First-principles data

Compound  Space group  System  Theory  Remark  Result  lab value
Mo5Sn  Cmmm  -  DFT (PBEsol)  -  mean atomic volume 16.0 Å³/atom  -
Ti₂Al₃  C2/m, #12  -  HSE06 hybrid DFT  -  Debye temperature ΘD from the average sound velocity 526.6 K  -
ordered In₀.₇₅Ga₀.₂₅P₀.₅Sb₀.₅  Cm, #8  -  MACE-MPA-0 (machine-learned potential)  -  lowest zone-centre optic mode frequency (negative when imaginary) 41.92 cm-1  -
ScTi₂Nb₃Mo₃Ga₃  Cmm2, #35  -  DFT (PBEsol)  doubtful: it relaxed to a cell whose proportions differ from the given one's by over 8%  ΔEf -0.31 eV per atom  -
HPbSI  C2/m, #12  -  evGW@r2SCAN  -  calculated energy band gap 3.05 eV  -
SrCaZnAs₂  Cmc2₁, #36  +0.8% (100) biaxial strain  PET-OMAD-S (machine-learned potential)  -  lowest zone-centre optic mode frequency (negative when imaginary) 76.85 cm-1  -
WCo₂Ni  P4/mmm, #123  -  HSE06 hybrid DFT  -  electronic DOS in a window of about ±0.2 eV centered on the Fermi energy 0.223 states/eV per atom; average vF 4.547 10⁵ m/s  -
BaRuZnGe₂  I-4m2, #119  -  DFT-LDA  -  mean atomic volume 20.4 Å³/atom  -
Fe₃Co₄Ge  P4/mmm, #123  at 4 GPa  DFT (PBEsol)  -  magnetic moment per atom 1.76 μB/atom  -
AgNCO  Cmcm, #63  +2% (100) biaxial strain  DFT-LDA  doubtful: it relaxed to a cell whose proportions differ from the given one's by over 8%; without LO-TO splitting  highest-frequency Γ mode without LO–TO splitting 2177 cm-1  -
CdTiTa  P4/nmm, #129  -  HSE12s  -  calculated energy band gap 0.00 eV  -
BaBePH  P3m1  -  MACE-MPA-0 (machine-learned potential)  -  lowest zone-centre optic mode frequency (negative when imaginary) 158.8 cm-1  -
Ru₇Cu  Fm-3m, #225  -  HSE06 hybrid DFT  -  calculated energy band gap 0.00 eV  -
indium disilicate  P2₁/c, #14  -  r2SCAN meta-GGA  -  density 5.057 g cm⁻³; mean nearest-neighbour distance 1.713 Å; a-axis length 4.704 Å; b 10.35 Å; c-axis lattice parameter 5.410 Å; β (conventional cell) 97.03 degrees  In2Si2O7 (C2/m): density = 5112 kg/m³
Ba4Cu  Pm-3m  -  HSE06 hybrid DFT  -  mean atomic volume 57.4 Å³/atom  -
Sr2Li2CoO2S2  I4/mmm  -  MACE-MPA-0 (machine-learned potential)  doubtful: it relaxed to a cell whose proportions differ from the given one's by over 8%  mean atomic volume 16.1 Å³/atom  -